Computed values

With DFT-PBE, we obtain for Bi4Ti3O12 (C2/m) (-0.8% biaxial strain in the (001) plane) a unit-cell parameter a of 5.504 Å, a b of 5.405 Å, a lattice parameter c of 17.11 Å, a mass density of 7.692 g/cm^3, an average nearest-neighbor distance of 2.000 Å and a shortest O nearest-neighbour distance of 1.790 Å. In the lab, unstrained Bi4Ti3O12 (orthorhombic, Aea2) shows a density of 7.85 g/cm³. With DFT-PBE, we obtain for orthorhombic GaIn$_2$N$_3$ (Imm2) (remark: doubtful: it includes the strain energy of another functional's geometry) an E$_f$ of -0.1 eV/atom. Calculations on a nanosheet of NbS$_2$ (+6% biaxial strain in its plane) with DFT-PBEsol yield an average nearest-neighbor distance of 2.513 Å, a distance between the outermost atomic planes of 2.993 Å, a shortest S nearest-neighbour distance of 2.513 Å and a longest center-to-vertex distance in the S coordination polyhedron of 2.513 Å. With PET-OMAD-S (machine-learned potential), we obtain for Si5GeSb8 (Pm) an average volume per atom of 31 Å³/atom.